Task: estimate the HISS result for a neutral vacancy on the Si sublattice (V_Si) in a sheet of As1 Si1 Te2 Ti2 (24-atom simulation cell).
Answer: density of electronic states g(E) within roughly 0.4 eV on either side of the Fermi level 0.360 states/eV per atom

Task: estimate the r²SCAN result for ordered NbWS2.5Se1.5 (space group Cm).
Answer: density of electronic states g(E) within roughly 0.4 eV on either side of the Fermi level 0.362 states/eV per atom

Q: What does r²SCAN+rVV10 give for Nb-site Co (Co_Nb) (4-fold site) in tetragonal Nb4N3 (dopant: Co, 25%)?
A: The density of electronic states g(E) within roughly 0.4 eV on either side of the Fermi level is 0.633 states/eV per atom.

Q: What does AM05 give for MoB (space group C2/c)?
A: The density of electronic states g(E) within roughly 0.4 eV on either side of the Fermi level is 0.436 states/eV per atom.

Task: estimate the HSE result for a neutral Ti-on-Al antisite (Ti_Al) in Al1 Mo5 Pt1 Ti1 (space group Pmm2) (32-atom simulation cell).
Answer: density of electronic states g(E) within roughly 0.4 eV on either side of the Fermi level 0.694 states/eV per atom

Task: estimate the rVV10 result for Al substituting for Mn in MnTe2 (space group Cmcm) (1 in 8).
Answer: density of electronic states g(E) within roughly 0.4 eV on either side of the Fermi level 0.411 states/eV per atom, degree of spin polarisation around E_F 6.63 %, cell spin magnetic moment 3.098 Bohr magnetons and max. atomic spin moment m_s 3.262 Bohr magnetons

Task: estimate the HSEsol result for a neutral vacancy on the Hf sublattice (V_Hf) (8-fold site) in Hf2 Ni1 Si2 (space group C2/m) (30-atom simulation cell) (remark: doubtful: the average over energy may be far from the value at the Fermi level itself, and can even change the other way).
Answer: density of electronic states g(E) within roughly 0.4 eV on either side of the Fermi level 0.342 states/eV per atom

Task: estimate the r²SCAN result for Co1 Ru3 Sc4 (space group I4/mmm).
Answer: density of electronic states g(E) within roughly 0.4 eV on either side of the Fermi level 0.751 states/eV per atom

Q: What does GGA-PBEsol give for a neutral Ni-on-Zr antisite (6-fold site) in Zr10NiSnSb4 (space group C2) (32-atom cell)?
A: The density of electronic states g(E) within roughly 0.4 eV on either side of the Fermi level is 0.933 states/eV per atom.

Task: estimate the r²SCAN+rVV10 result for S5 Ta1 Te3 W3 (space group Pm).
Answer: density of electronic states g(E) within roughly 0.4 eV on either side of the Fermi level 0.371 states/eV per atom

Q: What does GGA-PBEsol give for a neutral vacancy on the Pt sublattice (V_Pt) (site 2 of 3) in Ca2 Pt4 Si3 Zn1 (space group P-4m2) (40-atom simulation cell)?
A: The density of electronic states g(E) within roughly 0.4 eV on either side of the Fermi level is 0.487 states/eV per atom.

Q: What does DFT-LDA give for Ni-site Al (Al_Ni) in La1 Ni1 Sb2 (space group P4/nmm) (dopant: Al, 25%)?
A: The density of electronic states g(E) within roughly 0.4 eV on either side of the Fermi level is 0.564 states/eV per atom.

Q: What does HSE give for Co3 Fe1 Ni3 Pt1 (space group R-3m)?
A: The density of electronic states g(E) within roughly 0.4 eV on either side of the Fermi level is 0.148 states/eV per atom, the degree of spin polarisation around E_F is 17.05 % and the max. atomic spin moment m_s is 3.311 Bohr magnetons.

Q: What does HSE give for Co-site Ru (Ru_Co) in A15 V3Co (1 out of 8)?
A: The density of electronic states g(E) within roughly 0.4 eV on either side of the Fermi level is 0.468 states/eV per atom.

Q: What does HSE give for Pd3 Sc2 Sn2 (space group R3m)?
A: The density of electronic states g(E) within roughly 0.4 eV on either side of the Fermi level is 0.476 states/eV per atom.

Q: What does DFT-LDA give for a neutral Co vacancy in Zr4CoGa (space group P4/mcc) (24-atom cell)?
A: The density of electronic states g(E) within roughly 0.4 eV on either side of the Fermi level is 1.317 states/eV per atom.

Q: What does vdW-DF-C09 give for Hf-site Sr (Sr_Hf) in 1T-HfTe2 (space group P-3m1) (1 out of 9)?
A: The density of electronic states g(E) within roughly 0.4 eV on either side of the Fermi level is 0.294 states/eV per atom.

Q: What does rev-vdW-DF2 give for ordered GeSe0.75S0.25 (space group Cm)?
A: The density of electronic states g(E) within roughly 0.4 eV on either side of the Fermi level is 0.095 states/eV per atom and the energy relative to the composition-weighted average of GeS and GeSe in their P3m1 forms is 3.622 meV per atom.

Task: estimate the r²SCAN+rVV10 result for Cl substituting for N in θ-TaN (space group P-6m2) (1 in 18).
Answer: density of electronic states g(E) within roughly 0.4 eV on either side of the Fermi level 0.144 states/eV per atom

Q: What does HSE06+D3(BJ) give for Mo1 Re1 Se4 (space group Pmmn)?
A: The density of electronic states g(E) within roughly 0.4 eV on either side of the Fermi level is 0.328 states/eV per atom.

Q: What does GGA-PBEsol give for Zn substituting for Si in Fe3Al2Si (space group P-3m1) (1 in 9)?
A: The density of electronic states g(E) within roughly 0.4 eV on either side of the Fermi level is 0.942 states/eV per atom, the degree of spin polarisation around E_F is -35.48 %, the cell spin magnetic moment is 10.55 Bohr magnetons and the max. atomic spin moment m_s is 0.634 Bohr magnetons.

Q: What does LAK give for Ca-site Y (Y_Ca) in Ca2 Ir1 Sn8 (space group P4/mmm) (1 out of 8)?
A: The density of electronic states g(E) within roughly 0.4 eV on either side of the Fermi level is 0.351 states/eV per atom.

Q: What does HSE give for Nb-site Cu (Cu_Nb) in A15 Nb3Al (space group Pm-3n) (1 out of 24)?
A: The density of electronic states g(E) within roughly 0.4 eV on either side of the Fermi level is 0.795 states/eV per atom.

Q: What does SOGGA give for a neutral Al-on-Y antisite (Al_Y) (11-fold site) in Al1 Ga2 Y6 (space group P-62m) (27-atom simulation cell)?
A: The density of electronic states g(E) within roughly 0.4 eV on either side of the Fermi level is 1.150 states/eV per atom.

Task: estimate the AM05 result for MoSi2-type Ti2Pd (space group I4/mmm).
Answer: density of electronic states g(E) within roughly 0.4 eV on either side of the Fermi level 0.793 states/eV per atom

Q: What does r²SCAN+D3(BJ) give for a neutral Te-on-Ti antisite (Te_Ti) (9-fold site) in Te2 Ti3 (space group I4/mmm) (45-atom simulation cell)?
A: The density of electronic states g(E) within roughly 0.4 eV on either side of the Fermi level is 0.703 states/eV per atom.

Task: estimate the HSE result for a neutral La-on-Cu antisite (La_Cu) (9-fold site) in Cu4 La3 Zn7 (space group C2/m) (28-atom simulation cell).
Answer: density of electronic states g(E) within roughly 0.4 eV on either side of the Fermi level 0.474 states/eV per atom

Task: estimate the DFT-LDA result for Cu1 Nb6 P2 (space group P-62m).
Answer: density of electronic states g(E) within roughly 0.4 eV on either side of the Fermi level 0.743 states/eV per atom

Q: What does DFT-LDA give for ordered In0.5Ga0.5As0.5Sb0.5 (space group P4mm)?
A: The density of electronic states g(E) within roughly 0.4 eV on either side of the Fermi level is 0.390 states/eV per atom.

Q: What does GGA-PBEsol give for Hf1 Mo1 Zn1 Zr1 (space group F-43m)?
A: The density of electronic states g(E) within roughly 0.4 eV on either side of the Fermi level is 0.799 states/eV per atom.

Task: estimate the r²SCAN result for a neutral Hf interstitial in HfTi3N (space group Pmn21) (30-atom cell).
Answer: density of electronic states g(E) within roughly 0.4 eV on either side of the Fermi level 0.716 states/eV per atom

Q: What does GGA-PBEsol give for Zn-site Hg (Hg_Zn) (next to 8 Pt and 4 Zn) in Pt5 Zn3 (space group Cmmm) (dopant: Hg, 8.33%)?
A: The density of electronic states g(E) within roughly 0.4 eV on either side of the Fermi level is 0.530 states/eV per atom.